According to PBEsol, GdKO2 [R-3m, rhombohedral] has a net spin moment of 1.75 μB per atom.